First-principles data

Calculations on the gas-phase dissociative electron attachment e⁻ + (SiMeCl2)2 → CH3SiClSiCl2CH3 + Cl⁻ (parent molecule: 1,1,2,2-tetrachloro-1,2-dimethyldisilane) with B2GP-PLYP-D3(BJ)//ωB97X-D3(BJ) (remark: not checked against measurements) yield a 0 K thermochemical threshold energy of 1.15 eV.
With PBE0-D3(BJ)//ωB97X-D3(BJ), we obtain for the gas-phase dissociative electron attachment e⁻ + HNEt2 → NHEt⁻ + C2H5 (parent molecule: diethylamine) (remark: not checked against measurements) a 0 K thermochemical threshold energy of 2.90 eV.
With r2SCAN-D4//ωB97X-D3(BJ), we obtain for gas-phase negative ion formation via e⁻ + WF<sub>4</sub>Cl → WF<sub>3</sub>Cl + F⁻ (remark: not checked against measurements; a ground state's spin is unsure) a 0 K thermochemical threshold energy of 1.75 eV.
Calculations on the gas-phase dissociative ionization e⁻ + TaF5(py) → TaF5 + pyridine⁺ + 2 e⁻ (py: pyridine) with ωB97M-V//ωB97X-D3(BJ) (remark: not checked against measurements) yield a 0 K thermochemical threshold energy of 10.59 eV.
With CCSD(T)//ωB97X-D3(BJ), we obtain for the gas-phase dissociative electron attachment e⁻ + AlMe2(nBu) → AlMe2 + nBu⁻ (remark: not checked against measurements) a 0 K thermochemical threshold energy of 3.36 eV.
With ωB97M-V//ωB97X-D3(BJ), we obtain for dissociative electron attachment to gas-phase OsO<sub>3</sub> yielding OsO<sub>2</sub>⁻ + O (remark: not checked against measurements) a 0 K thermochemical threshold energy of 3.00 eV.
Calculations on gas-phase dissociative attachment (e + NbF<sub>5</sub>(AsH<sub>3</sub>) → AsH<sub>3</sub> + NbF<sub>5</sub>⁻) with B2GP-PLYP-D3(BJ)//ωB97X-D3(BJ) (remark: not checked against measurements) yield a 0 K thermochemical threshold energy of -1.37 eV.
Calculations on the gas-phase dissociative ionization e⁻ + MeNH2 → CH2NH2 + H⁺ + 2 e⁻ (parent molecule: methylamine) with ωB97M-V//ωB97X-D3(BJ) yield a 0 K thermochemical threshold energy of 17.34 eV.